rhombohedral intermetallic HfMo<sub>4</sub> (R-3m, #166) was studied in WC, where its density of states within about 0.2 eV of the Fermi energy equals 0.522 states/eV per atom.